Within LDA on r²SCAN+rVV10 geometries, a substrate-free HfO₂ film with a thickness of 12 cation layers, cut parallel to the (101) plane of the polar Pca21 crystal (polar along c, 1×2 lateral cell, O²⁻ excess on the positive face and equal deficit on the negative face, each 1 per 73 Å²) (remark: not checked against measurements) is found to have a surface energy (mean of both faces) of 2.03 J/m², an energy relative to the bulk monoclinic (P21/c) phase of 432.6 meV per cation, an energy of the crystal that it was cut from relative to the bulk monoclinic (P21/c) phase of 48.6 meV per cation, an energy change from the bare film (per pair of charges put on the faces, negative if favorable) of -3.029 eV and a vacuum level at the polarization's positive face minus that at its negative face of 0.71 eV.
Within r²SCAN+rVV10, a free-standing (001) slab of tetragonal (P42/nmc) ZrO₂ with 6 cation layers (Miller indices based on a 3.6 × 3.6 × 5.2 Å unit cell, each surface carrying 1 extra O in peroxide form per 26 Å² cell) (remark: not checked against measurements) is found to have a surface energy (mean of both faces, relative to the crystal and free O2 at 0 K) of 1.60 J/m², an energy relative to the bulk monoclinic (P21/c) phase and free O2 at 0 K of 491.1 meV per cation, an energy of the crystal that it was cut from relative to the bulk monoclinic (P21/c) phase of 60.9 meV per cation, an energy change from the bare film (per O added as a peroxide, taking up O2, negative if favorable) of -0.078 eV, a magnitude of the difference between its faces' vacuum levels of 0.00 eV and a change in ionisation energy from the bare film (from the bulk band edge, mean of both faces) of 0.07 eV.